Calculated properties

Formula, System, Method, Remark, 0 K thermochemical limit for the reaction [eV]
electron-attachment-induced cleavage of vapor-phase TaClBr into neutral TaBr and the atomic chlorine anion, -, PBE0-D3(BJ)//ωB97X-D3(BJ), "not checked against measurements; includes a large, rough spin-orbit shift; a ground state's spin is unsure", 1.79
gas-phase dissociative electron attachment e⁻ + Cu(nacnac)(PH3) → Cu(PH3)⁻ (as loosely held pieces) + nacnac, "nacnac: N,N'-dimethyl-2,4-pentanediiminato", PBE0-D3(BJ)//ωB97X-D3(BJ), not checked against measurements, 3.25
the gas-phase dissociative ionization e⁻ + BClBr → BBr⁺ + Cl + 2 e⁻, -, B2GP-PLYP-D3(BJ)//ωB97X-D3(BJ), not checked against measurements, 13.10
the gas-phase dissociative ionization e⁻ + Ni(C2H4) → Ni + C2H4⁺ + 2 e⁻, -, ωB97M-V//ωB97X-D3(BJ), "not checked against measurements; unsure, as CCSD(T) disagrees", 11.29